DFT results

| Compound | Symmetry | Functional | Result |
|---|---|---|---|
| LaNiRhB2C | I-4m2 | r²SCAN | bulk modulus K 189 GPa |
| Nb2RhPd6 intermetallic | C2/m | r²SCAN | minimum Nb–Pd interatomic distance 2.67 Å; minimum Nb–Rh interatomic distance 2.68 Å; nearest-neighbour spacing d(Pd–Pd) 2.68 Å |
| yttrium scandium boride (YScB4) | P6/mmm | r²SCAN | orbital-resolved DOS at E_F for Y 4d (eV⁻¹ per Y atom) 0.60; orbital-resolved DOS at E_F for Sc 3d (eV⁻¹ per Sc atom) 0.52; orbital-resolved DOS at E_F for B 2p (eV⁻¹ per B atom) 0.13 |
| Ag2STe3 | Cc | HSE06 | calculated band gap 0.4 eV |
| silver indium fluoride (AgIn4F12) | I4/mmm | r²SCAN | average Ag Bader charge 0.71 e; average In Bader charge 2.14 e; average F Bader charge -0.77 e |
| BaPtIn6 intermetallic | P4/mmm | r²SCAN | imaginary dielectric function ε_2 (interband only) at 0.5 eV 59; imaginary dielectric function ε_2 (interband only) at 0.75 eV 47; imaginary dielectric function ε_2 (interband only) at 1 eV 29; imaginary dielectric function ε_2 (interband only) at 1.25 eV 21; imaginary dielectric function ε_2 (interband only) at 1.5 eV 18; imaginary dielectric function ε_2 (interband only) at 2 eV 23 |
| AuBaGeTe3 | P21/m | r2SCAN+rVV10 | free-carrier plasma frequency 1.61 eV; root-mean-square Fermi velocity 2.32 ×10⁵ m/s; ρ_0λ product 48.6 ×10⁻¹⁶ Ω m²; min. plasma freq. 1.10 eV; maximum plasma frequency 2.02 eV; product of bulk resistivity and mean free path (ρ_0λ) along the optimal axis 33.0 ×10⁻¹⁶ Ω m² |
| lanthanum zirconium oxide (La4Zr3O12) | P-1 | r2SCAN with spin–orbit coupling | valence-band spin splitting 0.00 meV; spin-splitting coefficient α_VB 0.00 eV Å; magnitude of the conduction-band spin splitting 0.00 meV; coefficient α of the linear-in-k spin splitting in the conduction band 0.00 eV Å |
| lanthanum ruthenium telluride (La5RuTe4) | I4/m | r2SCAN+rVV10 | average La Bader charge 1.47 e; average Ru Bader charge -2.03 e; average Te Bader charge -1.32 e |
| Cl8CsH2Mo | P-1 | r2SCAN+U+rVV10 | mean local plus induced spin moment per Mo atom 1 μ_B |
| lanthanum yttrium antimonide (La2YSb3) | P-3m1 | r2SCAN+rVV10 | reflectance at 450 nm 38 %; reflectance at 550 nm 38 %; reflectance at 633 nm 37 %; reflectance at 650 nm 37 % |
| potassium calcium uranium sulfide (K3Ca2US6) | C2/m | r2SCAN+rVV10 | mean K Bader volume 20.9 Å3; mean Ca Bader volume 13.5 Å3; mean U Bader volume 18.4 Å3; mean S Bader volume 33.8 Å3 |